Calculations on LuTcB₄ (Pmma) with r2SCAN meta-GGA yield an ω_max(Γ) without LO-TO splitting of 909 cm-1 and a lowest optical phonon frequency of -89 cm-1. Calculations on Ca2MgWO6 (R3) with DFT (PBEsol) yield an electronic part of the relative permittivity (εel) of 4.41, a wavenumber of the lowest optical phonon at the Γ point of 101 cm-1, an ω_max(Γ) with LO–TO splitting of 829 cm-1 and an average frequency of the IR-active modes of 164 cm-1.